Zn₂Ni₄CoFeC₂ (space group I4/mmm) / DFT-HSE06 / calculated energy gap 0.0 eV
Pt₂TiSnSe₈ (space group P2/m) / DFT (LDA) / calculated energy gap 0.0 eV
Ti2WHf3 (space group P4/mmm) / PBEsol+DMFT / calculated energy gap 0.0 eV
Al₆InSb₇ (space group R3), on the lattice of InGa6Sb7 / DFT-r2SCAN / calculated energy gap 1.5 eV
AsCl3 (space group P21/c), at 8 GPa / DD-r²SCANH / calculated energy gap 4.2 eV
WMoGe₄ (space group Cmmm), at 12 GPa / WC / calculated energy gap 0.0 eV
Na₂CsP (space group Fm3̄m) / OFR2 / calculated energy gap 1.1 eV
Te₂Se (space group R3m), -2.4% biaxial strain in the (0001) plane / r²SCAN+D3(BJ) / calculated energy gap 0.6 eV
CdAl2O4 (space group Imma) / r²SCAN+rVV10 / calculated energy gap 2.9 eV
CsGeTaS₅ (space group P1̄), at 3 GPa / DFT-r2SCAN / calculated energy gap 1.0 eV [measured: CsGeTaS5 (triclinic) at ambient pressure: band gap = 1.99 eV]
Pb2TiO4 (space group I4/mmm), at 12 GPa / DFT-HSE06 / calculated energy gap 2.2 eV
BiIn₅Au₆ (space group R32) / DFT-HSE06 / calculated energy gap 0.0 eV